DFT results

Formula	Symmetry	Theory	Result
ZnBeTe2	R3m	r2SCAN+rVV10	heat of formation -0.47 eV/atom
KAcSnO4 (potassium actinium tin oxide)	No. 107	r2SCAN	conduction-band effective mass 0.41 m_0